Computed values

According to rev-vdW-DF2, Mo(321) with adsorbed CH3NH has a nearest-neighbour N_ads–Mo_surf distance of 2.14 Å, a d_C–H of the adsorbed species of 1.10 Å, a d_C–N of the adsorbed species of 1.48 Å and a d_N–H of the adsorbed species of 1.03 Å.